First-principles data

crystal  case  method  remark  result
bare (111)-oriented rhodium surface  S atom (bonded to H and C, and to 2 Rh of the surface) of intact adsorbed MeSH, surface coverage 1.01 nm⁻²  RPBE ΔSCF on r²SCAN+rVV10 geometries  its lab check passed, but had no case like this; at best metastable, as a reacted form is lower  core-level S 2p3/2 binding energy (from the Fermi level, calibrated to one measured line) 164.13 eV
bare (111)-oriented copper surface  S atom (bonded to H and C, and to Cu of the surface) of intact adsorbed HexSH, surface coverage 0.67 nm⁻²  r²SCAN ΔSCF on r²SCAN+rVV10 geometries  its lab check passed, but had no case like this  core-level S 2p3/2 binding energy (from the Fermi level, calibrated to one measured line) 163.61 eV
clean Cu₂O(111) surface  S atom (in CH3O3S; bonded to 3 O and C; accepting an H bond from O) of reacted MeSO3H (split into CH3O3S (on Cu) and H (on O)), surface coverage 0.81 nm⁻²  PBEsol ΔSCF on r²SCAN+rVV10 geometries  its lab check passed, but had no case like this; another termination may be more stable; the surface is metastable, as it has a lower form; includes a rearrangement of the slab; other products may be lower; less sure, as electrons probably drifted into a level that the hole pulls down  core-level S 2p3/2 binding energy (from the vacuum level of the adsorbate-free surface, calibrated to one measured line) 172.89 eV
bare C54-TiSi2(001)  S atom (bonded to 2 Si and Ti of the surface) of reacted SOCl2 (split into S (on Si and Ti), O (on Si and Ti) and 2 × Cl (on Ti)), coverage 0.64 per nm²  RPBE ΔSCF on r²SCAN+rVV10 geometries  its lab check passed, but had no case like this; the thin slab distorts; the surface is metastable, as it has a lower form; other products may be lower  core-level S 2p3/2 binding energy (from the Fermi level, calibrated to one measured line) 162.15 eV
Si(100)-(2×1), with one OH and one H on each dimer, and every OH on the same side of the row  S atom (in a molecule with no bond to the surface; bonded to H and C; accepting an H bond from O, donating an H bond to O) of intact adsorbed HexSH, coverage 0.85 per nm²  HSE06 ΔSCF on r²SCAN+rVV10 geometries  its lab check passed, but had no case like this; the surface is metastable, as it has a lower form  core-level S 2p3/2 binding energy (from the vacuum level of the adsorbate-free surface, calibrated to one measured line) 167.92 eV